First-principles data

CaCu5Al7 [Imm2, no. 44] by DFT-r2SCAN => spectral extent of optical hyperbolicity 0.00 eV, average imaginary part of the interband relative permittivity (800–2500 nm) 40
Y4RuRh2 [I4/mmm, no. 139] by DFT-r2SCAN => spectral extent of optical hyperbolicity 0.00 eV, average imaginary part of the interband relative permittivity (800–2500 nm) 33
MgInGa [P-62m, no. 189] by DFT-r2SCAN => spectral extent of optical hyperbolicity 0.00 eV, average imaginary part of the interband relative permittivity (800–2500 nm) 79
Y2Pt2Cu [Immm, no. 71] by DFT-r2SCAN => spectral extent of optical hyperbolicity 0.00 eV, average imaginary part of the interband relative permittivity (800–2500 nm) 32
CaAgZn11 [C2/m, no. 12] by DFT-r2SCAN => spectral extent of optical hyperbolicity 0.00 eV, average imaginary part of the interband relative permittivity (800–2500 nm) 54
Y2Pd2In [C2/c] by DFT-r2SCAN => spectral extent of optical hyperbolicity 0.00 eV, average imaginary part of the interband relative permittivity (800–2500 nm) 41
CaNi3P2 [C2/m, no. 12] by DFT-r2SCAN => spectral extent of optical hyperbolicity 0.00 eV, average imaginary part of the interband relative permittivity (800–2500 nm) 36
MgCo3Al2 [P4/mmm] by DFT-r2SCAN => spectral extent of optical hyperbolicity 0.00 eV, average imaginary part of the interband relative permittivity (800–2500 nm) 24
CaZnGa [C2/m, no. 12] by DFT-r2SCAN => spectral extent of optical hyperbolicity 0.00 eV, average imaginary part of the interband relative permittivity (800–2500 nm) 26
La5InS4 [I4/m] by r2SCAN+rVV10 => spectral extent of optical hyperbolicity 0.00 eV, average imaginary part of the interband relative permittivity (800–2500 nm) 21
Ca2Si3 [Cmcm] by DFT-r2SCAN => spectral extent of optical hyperbolicity 0.00 eV, average imaginary part of the interband relative permittivity (800–2500 nm) 28
LaAl3Ge2 [P63/mmc, no. 194] by DFT-r2SCAN => spectral extent of optical hyperbolicity 0.00 eV, average imaginary part of the interband relative permittivity (800–2500 nm) 70